orthorhombic ruthenium palladium oxide (RuPdO4) in Cmmm, (100)-oriented surface, 9.5 Å film
functional: SevenNet-0 (machine-learned potential)
surface formation energy: 1.18 J m-2

hexagonal ordered Li3As0.5Sb0.5 in P-6m2, (11-20)-oriented surface, 6.7 Å film
functional: mBEEF
remark: doubtful: it includes the strain energy of another functional's geometry
surface formation energy: 0.63 J m-2

hexagonal potassium vanadium selenide (KVSe2) in P63/mmc, (11-20)-oriented surface, 5.2 Å film
functional: MACE-MPA-0+D3(BJ) (machine-learned potential)
remark: doubtful: the cells may differ in a second way, such as a distortion that only some of them made, so their differences needn't come from the stated change
surface formation energy: 0.63 J m-2

orthorhombic GeLi2O4Zn in Pmn21, (010)-oriented surface, 11.0 Å film
functional: MACE-MPA-0 (machine-learned potential)
surface formation energy: 0.49 J m-2

Y2FeC2 in C2/m, (001) surface, 11.3 Å film
functional: DFT (PBEsol)
surface formation energy: 2.04 J m-2

rhombohedral magnesium silver chloride (MgAgCl3) in R-3, (11-20)-oriented surface, 9.7 Å film
functional: r2SCAN+D4
surface formation energy: 0.35 J m-2

orthorhombic Ge2Rh5Si in Pbam, (100)-oriented surface, 8.1 Å film
functional: r2SCAN meta-GGA
surface formation energy: 1.73 J m-2

trigonal LaMnO6Sb in P312, (11-20)-oriented surface, 7.7 Å film
functional: SevenNet-l3i5 (machine-learned potential)
surface formation energy: 1.09 J m-2

Y4PdCu2Zn in R-3m, (11-20) surface, 12.2 Å film
functional: r2SCAN+rVV10
remark: doubtful: it includes the strain energy of another functional's geometry
surface formation energy: 1.33 J m-2

tetragonal Ti-Pd-In compound Ti2Pd2In in P4/mbm, (100)-oriented surface, 14.7 Å film
functional: r2SCAN meta-GGA
surface formation energy: 1.86 J m-2

monoclinic GeLa6S2Te3 in C2/m, (010)-oriented surface, 6.4 Å film
functional: r2SCAN+D3(BJ)-ATM+SOC
remark: doubtful: it includes the strain energy of another functional's geometry
surface formation energy: 0.94 J m-2

tetragonal Mg-Zn compound Mg5Zn4 in I4/mmm, (100)-oriented surface, 13.1 Å film
functional: r2SCAN meta-GGA
surface formation energy: 0.78 J m-2